DFT results

formula & symmetry & system & functional & remark & result \\
\hline
pristine Mo(110) & - & reaction Hf(NMe2)4 → Hf(NMe2)3* + NMe2* (Hf(NMe2)4 = tetrakis(dimethylamido)hafnium) at a full inhibitor layer of butanal (bound by butanal → C4H7O* + ½ H2; 5.9 per nm²), less one molecule per cell,, 1.54 nm² cell & optB88-vdW//r2SCAN+rVV10 & not checked against measurements; from a constrained structure, not a true saddle & transition-state energy relative to the separated reactants 4.22 eV; reaction barrier from the adsorbed state 5.16 eV; inhibitor-induced shift in transition-state energy (inhibited minus uninhibited surface, each at its best site) 6.98 eV \\
H interstitial in 1:2:1 (In:Ga:Zn) amorphous In-Ga-Zn oxide & - & mean over samples & HISS + transition-state theory with r2SCAN prefactors & a learned potential made the glass; the activation energy is too high, to judge by measurements & log10 diffusion coefficient (cm²/s) of the defect with charge +1 at T = 100 °C -19.4; log10 diffusion coefficient (cm²/s) of the defect with charge +1 at T = 200 °C -15.6; log10 diffusion coefficient (cm²/s) of the defect with charge +1 at T = 300 °C -13.1; log10 diffusion coefficient (cm²/s) of the defect with charge +1 at T = 400 °C -11.4 \\
reduced-density amorphous InGaZnO$_4$ (ρ = 4.75 g cm⁻³) & - & O atom (bonded to 1 In and 3 Zn; 3.02 Å from the defect) at an O vacancy holding one H (charge -1; as H on metal; the missing O was bonded to 1 Ga and 2 Zn; nearest metals Ga at 1.8 Å, Zn at 2.3 Å, Zn at 2.7 Å, In at 3.1 Å and Ga at 3.8 Å) & HSE06 on r2SCAN geometries & such values missed their lab check; a learned potential made the glass; metals trap two of the electrons, and in HSE06 such forms are almost never as stable as charge +1 & ¹⁷O quadrupole coupling C_Q (eQV_zz/h) -2.15 MHz \\
alpha-aluminium oxide & R-3c & Cu$_\text{i}$ center & G0W0@r2SCAN + r2SCAN relaxation energies & a lower state may be missing; less sure for a partly filled d or f shell; the host's gap may be too narrow; not converged with the cell's size; not checked against measurements & (+2/+1) level relative to the valence band maximum 3.63 eV \\
gas-phase reaction CuCl(NH$_2$)⁻ → CuCl + NH$_2$⁻ & - & - & ωB97M-V//ωB97X-D3(BJ) & not checked against measurements; the double hybrid and the other functionals disagree & dissociation energy at 0 K 4.31 eV \\
pristine Ru(0001) & - & reaction PhSH → SPh* + H* (by S-H scission; PhSH = benzenethiol), 1.01 nm² cell, gas at 10 Pa & transition-state theory on rev-vdW-DF2//r2SCAN+rVV10 & this method missed its lab check on sticking probabilities; the saddle may be that of another motion & log10(r$_{net}$ / s⁻¹) per site at 150 °C, competing reactions neglected 4.4; log10(r$_{net}$ / s⁻¹) per site at 250 °C, competing reactions neglected 4.3; log10(r$_{net}$ / s⁻¹) per site at 350 °C, competing reactions neglected 4.3; log10(r$_{net}$ / s⁻¹) per site at 450 °C, competing reactions neglected 4.3 \\
a Si dangling bond (backed by three Si) near the interface of SiO2 on Si0.75Ge0.25(001) strained to Si & - & 0.8 Å into the Si0.75Ge0.25 from interface 2, total charge 0, reaction: Si• + NH3 → Si-NH2 + H & r2SCAN+rVV10 + transition-state theory with a kT/h prefactor & one path at one site in one model; the bonds that change differ from those named; the released atom ends up bonded, not free; the products have a lower arrangement; not checked against measurements & log10(k$_{reverse}$ [s⁻¹]) at 125 °C, incl. ZPE 4.5; log10(k$_{reverse}$ [s⁻¹]) at 400 °C, incl. ZPE 8.2 \\
dissociative ionization of gaseous SiCl$_2$(AsH$_3$) into SiCl(AsH$_3$) + Cl⁺ + 2 e⁻ by electron impact & - & - & PBE0-D3(BJ)//ωB97X-D3(BJ) & not checked against measurements & 0 K thermochemical limit for the reaction 17.11 eV \\